First-principles data

AgCuAl$_4$ [R$\bar{3}$m, #166] / DFT-HSE06 (remark: doubtful: it includes the strain energy of another functional's geometry) / formation energy from the elements: -0.07 eV/atom
MnAu$_5$ [Cmmm, #65] / vdW-DF-C09 (remark: doubtful: it includes the strain energy of another functional's geometry) / formation energy from the elements: 0.01 eV/atom